Calculated properties

We ran DFT (LDA) on TiF3Cl in Pm-3m and found that its volume is 11.9 Å³/atom.
When Co3FePd in P1 (P1 site ordering) is calculated with HSE12, the net moment is 1.90 μB/atom.
We ran DFT-PBEsol on AgAuK2Te2 in P-6m2 and found that its density of states within about 0.2 eV of the Fermi level is 0.029 states/eV per atom, its shear modulus (Hill average) is 15.57 GPa, its Young's modulus (Hill average) is 39.75 GPa, its elastic constant C11 is 86.02 GPa, its elastic constant C12 is 46.43 GPa and its elastic constant C13 is 10.56 GPa.
In the lab, HfSiO4 (phase not stated) shows an electronic permittivity of 3.8. When HfSiO4 in Pmmm is calculated with DFT-PBEsol, the lowest optical phonon at the zone centre (negative if imaginary) is -231.3 cm⁻¹, the mean electronic relative permittivity is 4.449 and the long-wavelength refractive index (mean over directions) is 2.109.
When Au5Cu5Sn2 in P2 is calculated with DFT-PBEsol, the computed band gap is 0.00 eV.
When LaN4Rb2Re in I-4 (external pressure of 1 GPa) is calculated with DFT-HSE06, the volume is 21.3 Å³/atom.
When AlNbPt in P-62m (lattice parameters set to NbPtIn values) is calculated with DFT-r2SCAN, the mean distance to the nearest neighbour is 2.763 Å and the mean distance from the Al site to its 12 nearest neighbours is 2.959 Å.
We ran rev-vdW-DF2 on PtSSe in P63mc (lattice parameters set to HfSSe values) and found that its computed band gap is 0.85 eV.
We ran MACE-MPA-0 (machine-learned potential) on Ba2TlPCl2 in P-6m2 (-0.75% uniaxial strain along [1-100]) and found that its volume is 36.0 Å³/atom.
When CCrMo in P3m1 is calculated with PET-OMat-S (machine-learned potential), the lowest optical phonon at the zone centre (negative if imaginary) is 64.66 cm⁻¹.
When Mg2Pb3S3Se2 in R-3m is calculated with DFT-HSE06, the onset of strong absorption (10 per μm) is 2.705 eV, the reflectance at 589 nm is 32.39 %, the refractive index at 589 nm is 3.641, the extinction coefficient at 589 nm is 0.043, the refractive index at 193 nm is 1.173 and the extinction coefficient at 193 nm is 1.731.
We ran DFT (LDA) on Cl3CoIMn in P1 (remark: not the ground state) and found that its largest spin moment on one atom is 4.715 μB.